Simulation summary

CuHg2GaTe4 (space group I-4), neutral Cu interstitial, 32-atom cell, from the pure elements by HSE (remark: doubtful: it includes the strain energy of another functional's geometry) => defect formation enthalpy ΔHf 1.47 eV
CaScZnGa (space group F-43m) by DFT-LDA => DOS within ~0.2 eV of EF 0.545 states/eV per atom, ⟨vF⟩ 4.170 10⁵ m/s
Co₂PtNiAl₄ (space group R-3m), neutral Co vacancy, supercell size: 32 atoms, reference: pure elements by GGA-PBEsol => defect formation enthalpy ΔHf 0.34 eV
Na₄In₄As₃P (space group P1) by SevenNet-l3i5 (machine-learned potential) => ΔEf -0.36 eV/atom
InSbSe₃, neutral Sb vacancy in a sheet, supercell size: 35 atoms, reference: pure elements by HSE (remark: doubtful: it includes the strain energy of another functional's geometry) => defect formation enthalpy ΔHf 2.09 eV
Cu₂GeSSe₂(1 0 0) slab (space group Imm2), 11.7 Å thick layer by r²SCAN => DOS within ~0.2 eV of EF 0.403 states/eV per atom
MgPbSnS₃(11-20) slab (space group P3m1), 5.9 Å thick layer by SCAN+rVV10 => theoretical Eg^dir 0.597 eV
Bi₂InSbTe₆(0 1 0) slab (space group Imm2), 9.5 Å thick layer by BEEF-vdW (remark: doubtful: it includes the strain energy of another functional's geometry) => surface energy 0.23 J/m²
TaRu₂Ge, (100) slab, ≈8-Å-thick layer with the outermost Ru substituted by Os, indices in the ordered crystal's lattice basis by HSE12 => WF 4.81 eV
NbCrN (space group P4/nmm), Se replacing N, on 1 of 8 sublattice sites by r²SCAN => lattice parameter a 2.970 Å, c 9.475 Å, mean dopant–neighbour distance over the 6 closest atoms 2.879 Å, relative change in volume per atom 25.44 %
Ag₇Cu (space group P-1), neutral Ag vacancy (site 4 of 4), 24-atom supercell, Cu-rich conditions by r2SCAN+SOC (remark: doubtful: it includes the strain energy of another functional's geometry) => defect formation enthalpy ΔHf 0.91 eV
RbSb (space group P21/c), (010) surface, 7.2 Å film by HSE => theoretical Eg^dir 0.640 eV; vs experiment: bulk RbSb (P212121): band gap = 0.88 eV
Pd₃Ag₂Sn(0 1 0) slab (space group Cmmm), 12.3 Å thick layer by r²SCAN => DOS within ~0.2 eV of EF 0.247 states/eV per atom
Nb8As3P5 (space group Cmm2), neutral Nb vacancy (site 3 of 5), 32-atom cell by r2SCAN+SOC => DOS within ~0.4 eV of EF 0.402 states/eV per atom
IrPt₂Al₃ (space group Fmmm), Ge replacing Al (next to 4 Al, 2 Ir and 6 Pt), on 1 of 12 sublattice sites by r²SCAN => DOS within ~0.4 eV of EF 0.231 states/eV per atom
SrPb₃Te₄ (space group Cmmm), neutral Te vacancy (next to 5 Pb and 1 Sr), 32-atom host supercell by r2SCANh => theoretical maximum bandgap in the neighbourhood of the Fermi energy 0.876 eV, theoretical HOMO-LUMO gap 0.876 eV